Fe31Ga [Fm-3m] by DFT-r2SCAN → net magnetic moment 2.53 μB/atom